Calculated properties

rev-vdW-DF2 run on CN adsorbed on the Al/Ir-terminated (110) surface of IrAl precovered with Al at 15.6 nm⁻², supercell area of 1.02 nm² (remark: the surface itself rearranges) finished: smallest bond length between C of the adsorbate and Al of the surface = 1.95 Å, d_C–N of the adsorbed species = 1.17 Å
rev-vdW-DF2 run on CH3 adsorbed on Al/Co-terminated CoAl(110) precovered with 14.3 Al per nm², 0.91 nm² cell finished: smallest bond length between C of the adsorbate and Al of the surface = 1.97 Å, d_C–H of the adsorbed species = 1.10 Å